At the DFT (r2SCAN) level, LuPd3Au (space group Cm, #8) shows a mean separation ⟨d⟩ between palladium and its 12 closest neighbors of 2.883 angstrom and a mean separation ⟨d⟩ between gold and its 12 closest neighbors of 2.888 angstrom.
At the DFT (r2SCAN) level, Pd2Ni3 (space group Pm, #6) shows a mean separation ⟨d⟩ between palladium and its 12 closest neighbors of 2.656 angstrom.
At the DFT (r2SCAN) level, CrFePd5Pt (space group Amm2) shows a mean separation ⟨d⟩ between palladium and its 12 closest neighbors of 2.745 angstrom.
At the DFT (PBEsol) level, Pd4PtTe (space group C2/m, #12) shows a mean separation ⟨d⟩ between palladium and its 12 closest neighbors of 2.807 angstrom and a mean separation ⟨d⟩ between platinum and its 12 closest neighbors of 2.803 angstrom.
At the DFT (r2SCAN) level, CuAg6Pd5Sn4 (space group Fmm2, #42) shows a mean separation ⟨d⟩ between palladium and its 12 closest neighbors of 2.898 angstrom.
According to DFT (PBEsol), Fe4Co6NiPd5 (space group P-1) has a mean separation ⟨d⟩ between palladium and its 12 closest neighbors of 2.590 angstrom.